| Formula | Space group | Case | Functional | Total magnetic moment per atom [μB/atom] |
|---|---|---|---|---|
| orthorhombic Fe3V3Ta6B2 | Imm2, no. 44 | - | PBE | 0.06 |
| cubic MoK3F6 | Fm-3m, no. 225 | at 10 GPa | PBE | 0.30 |
| HfVS2Se2 | - | nanosheet, uniaxial strain εxx = -1%, x ∥ shortest lattice vector | PBEsol | 0.18 |
| Fe5Mn4Pt | P4/mmm | - | optB88-vdW | 1.44 |